Computed values

PBE gives a (100)-oriented ordered GaP0.5As0.5 surface (space group Pmn21, #31) (3.9 Å slab) a γ_surf of 0.5 J/m^2.
r2SCAN gives a neutral V_S center (site 1 of 3) in NbWS3Se (space group P3m1, #156) (24 atoms per supercell) (remark: doubtful) an electronic density of states near the Fermi level (within about 0.4 eV) of 0.406 states/eV per atom.
HSE06@PBE gives the (11-20) surface of Al2O3 (space group R3m) (6.1 Å film) a computed direct band gap of 5.666 eV. Experimentally, bulk Al2O3 (α, R-3c) has a band gap of 8.7 eV (single crystal).
MACE-MPA-0 (machine-learned potential) gives a (010)-oriented ordered Ta0.5Nb0.5As0.5P0.5 surface (space group Imm2, #44) (6.8 Å slab) a γ_surf of 2.1 J/m^2.